1. Mn4V3Ta (space group No. 47): r²SCAN imaginary dielectric function ε2 (interband only) at 0.5 eV 49, imaginary dielectric function ε2 (interband only) at 0.75 eV 32, imaginary dielectric function ε2 (interband only) at 1 eV 27, imaginary dielectric function ε2 (interband only) at 1.25 eV 21, imaginary dielectric function ε2 (interband only) at 1.5 eV 19, imaginary dielectric function ε2 (interband only) at 2 eV 19
2. Zn4Ca2Ba (space group No. 71): r²SCAN resistivity × MFP, worst axis 21.9 ×10⁻¹⁶ Ω m²